Computed values

Crystal  Symmetry  Case  expt.  Method  Remark  Result
Cu2AlGaSe4  I-4  Sb substituting for Se, 1 in 16  -  PBE  -  cell parameter a 5.669 angstrom; lattice parameter c 11.34 angstrom; average of the 4 shortest interatomic distances from the doping site 2.571 angstrom; atomic volume change ΔΩ/Ω0 1.536 %
MoOs  P-6m2  -  -  PBEsol  -  DOS near EF (about ±0.2 eV) 0.829 states/eV per atom; average electron speed at the Fermi level 4.961 10⁵ m/s
TaNbSi2C4  P3m1  Bi substituting for Si (site 1 of 2), 1 in 8  -  PBEsol  -  DOS near EF (about ±0.4 eV) 0.356 states/eV per atom
HgSnCO  R3m  (11-20) surface, 10.9 Å film  -  r²SCANh  -  computed band gap Eg 1.04 eV
WMoS2Te2  No. 187  Re at the Mo position, (0001) biaxial strain ε∥ = -1.6% (ordered-cell indexing), 1 of 4 sublattice sites  -  r²SCAN+rVV10  doubtful  total spin magnetic moment of the cell 0.250 μB; largest single-site spin moment (m_max) 0.116 μB
FePtSi2  No. 4  (001) face, 14.1 Å thin film  -  rev-vdW-DF2  doubtful  E_vac − EF 5.12 eV
LaY2  P-6m2  (11-20) surface, 5.4 Å film  -  PBEsol  -  surface energy 1.03 J/m^2
GaSn7Ge8  No. 115  dopants far apart  -  MACE-MPA-0 (machine-learned potential)  -  binding energy Eb of the defect pair (negative for attraction) 0.071 eV
Ba2LaNbO6  C2/m  -  -  PBEsol  -  computed smallest valence-to-conduction band gap at the same k-point 3.068 eV
Cs2AgInCl4F2  No. 139  -  -  r²SCAN  -  cell volume per atom 25.8 Å3/atom
ordered Sc0.6In0.4N  No. 12  (100) face, 4.7 Å thin film  -  PET-OMat-S+D3(BJ) (machine-learned potential)  -  surface energy 3.16 J/m^2
T′-phase La2CuO4  -  (100) face, 7.9 Å thin film  -  PBEsol  -  mean NN distance 2.133 angstrom; slab thickness between the outermost nuclei 6.049 angstrom; shortest interatomic distance d_min 1.869 angstrom
WTi5C6  No. 12  (100) face, 19.2 Å thin film  -  SevenNet-0 (machine-learned potential)  -  surface energy 1.93 J/m^2
InS  No. 160  -  InS (Pnnm): formation enthalpy = -32 kcal/mol (298 K)  PBE+D3(BJ)  -  formation energy from the elements -0.59 eV atom⁻¹
ScTaO4  I-4m2  -  -  HSE06  -  computed smallest valence-to-conduction band gap at the same k-point 4.469 eV
MgHfN2  No. 122  (110) face, 5.1 Å thin film  -  HSE06@PBE  -  computed smallest valence-to-conduction band gap at the same k-point 2.260 eV
Cd2HgSeTe2  No. 156  (11-20) face, 4.5 Å thin film  -  PBEsol  -  surface energy 0.20 J/m^2
Hf2ZrN2  No. 166  -  -  r²SCAN  -  DOS near EF (about ±0.4 eV) 0.357 states/eV per atom
InAlPAs  No. 160  neutral Al interstitial, pure-element reservoirs, 28-atom supercell  -  LDA  doubtful: it includes the strain energy of another functional's geometry  E_f 2.47 eV
IrCS4  No. 14  (010) face, 11.3 Å thin film  -  PBEsol  -  mean NN distance 1.879 angstrom; slab thickness between the outermost nuclei 10.37 angstrom; shortest interatomic distance d_min 1.572 angstrom
RuCuAl4  No. 97  (100) face, 11.9 Å thin film  -  optB88-vdW  doubtful: it includes the strain energy of another functional's geometry  surface energy 1.64 J/m^2
VPtSi  -  slab model of the (110) surface, ca. 8 Å thick, in the ordered crystal's own setting, outermost Si sites occupied by Nb  -  PBEsol  -  magnetic moment per atom 0.30 μ_B/atom
ordered MoS1.25Se0.75  No. 156  Bi at the Mo position (site 1 of 4), substitution level 1/12  -  LDA  doubtful: it includes the strain energy of another functional's geometry  substitution energy 5.63 eV
Al4P2AsSb  No. 1  neutral antisite As on the P sublattice (site 2 of 2), pure-element reservoirs, 32-atom supercell  -  PBE  -  E_f 0.18 eV